{"formula": "cubic Ca₆SnO₈", "sg": "Fm-3m", "case": "substitutional Li on the Ca site", "xc": "r²SCAN with HSE06 band edges", "transition level above valence band (0/-1) [eV]": 1.09, "transition level below conduction band (0/-1) [eV]": 3.81}